compound	symmetry	case	method	result
Zr13Ni3Cu17Al	P1	-	DFT (r2SCAN)	net magnetization 0.0 μB per atom
SrAl2S4	I422, No. 97	temperature: 300	Boltzmann equation in r2SCAN	average κL at 300 K (BTE, r2SCAN) 4.06 W m⁻¹ K⁻¹; smallest principal value of the lattice thermal conductivity tensor at 300 K calculated with the r²SCAN functional 1.94 W m⁻¹ K⁻¹; lattice thermal conductivity anisotropy κ_max/κ_min at 300 K (r2SCAN) 4.3; r2SCAN average phonon linewidth-to-frequency ratio at 300 K 1.7 %; relative coherence contribution to the lattice thermal conductivity at 300 K (BTE, r2SCAN) 3 %